P-6m2 MoP(10-11)/P6_3/mmc Tc(10-11)
functional: r2SCAN+rVV10
work of separation W_sep: 4.91 J m-2
minimum atom–atom distance between film and substrate: 2.44 Å
contact potential: -0.603 eV

I4/mmm In(101) on P63/mmc V2GaC(10-10), fit 3
functional: r2SCAN+rVV10
work of separation W_sep: 1.57 J m-2
minimum atom–atom distance between film and substrate: 2.41 Å
contact potential: -0.387 eV

Pm-3m BaZrO3(100)/F-43m AlAs(110)
functional: r2SCAN+rVV10
work of separation W_sep: 1.06 J m-2
minimum atom–atom distance between film and substrate: 1.79 Å
interface dipole: -1.84 eV

I4/m Ti5Te4(100)/I4/m Nb5Te4(100), lattice match 3
functional: r2SCAN+rVV10
work of separation W_sep: 1.57 J m-2
minimum atom–atom distance between film and substrate: 2.71 Å
contact potential: -0.375 eV

C2/c Bi2Se3O10(100)/F-43m ZnS(110)
functional: r2SCAN+rVV10
work of separation W_sep: 0.362 J m-2
minimum atom–atom distance between film and substrate: 2.08 Å
interface dipole: 0.353 eV

Pbam Y4C5(010)/P6_3/mmc Ru(0001), lattice match 2
functional: r2SCAN+rVV10
work of separation W_sep: 3.96 J m-2
minimum atom–atom distance between film and substrate: 1.88 Å
contact potential: -2.23 eV

P63/mmc WS2(0001) on P-3m1 La2O2S(0001)
functional: r2SCAN+rVV10
work of separation W_sep: 0.384 J m-2
minimum atom–atom distance between film and substrate: 3.01 Å
interface dipole: 0.196 eV

P4/nmm PbClF(001) on P42/mnm ZnF2(110)
functional: r2SCAN+rVV10
work of separation W_sep: 0.383 J m-2
minimum atom–atom distance between film and substrate: 2.47 Å
interface dipole: -0.592 eV

P6_3/mmc WSe2(0001)/P6_3mc ZnO(0001)A
functional: r2SCAN+rVV10
work of separation W_sep: 0.578 J m-2
minimum atom–atom distance between film and substrate: 2.75 Å
interface dipole: -0.662 eV

P42/mnm MgF2(100) on R-3m BaGeF6(11-20)
functional: r2SCAN+rVV10
work of separation W_sep: 0.404 J m-2
minimum atom–atom distance between film and substrate: 2.00 Å
interface dipole: 0.983 eV

P4/ncc Sr3SiO5(101)/C2/c BiO2(11-1)
functional: r2SCAN+rVV10
work of separation W_sep: 1.35 J m-2
minimum atom–atom distance between film and substrate: 2.19 Å
interface dipole: -0.152 eV

P4_132 Nb3Al2C(100)/Pna2_1 CdP2(010)
functional: r2SCAN+rVV10
remark: this method failed a lab check: work of separation
work of separation W_sep: 2.29 J m-2